Computed values

When F₂H₄K₃Na₃ [Cm] is calculated with WC (remark: doubtful: it includes the strain energy of another functional's geometry), the mixing energy relative to K₃H₂F and Na₃H₂F in the P3̄m1 structure is 40.95 meV atom⁻¹.